Computed values

crystal  space group  functional  bulk modulus B [GPa]
Cs₂BiOF₅  I4mm  SevenNet-l3i5 (machine-learned potential)  11